Simulation summary

Task: estimate the TM result for tetragonal HfNiSi2(1 0 0) surface [P4/nmm] (14.6 Å slab).
Answer: density of states N(E) averaged over approximately E_F ± 0.2 eV 0.574 states/eV per atom